DFT results

Compound; Symmetry; System; Functional; E_surf [J/m^2]
Mg3FeAl9Si5(10-11) surface; P-62m; nonmagnetic calculation; r²SCAN; 1.05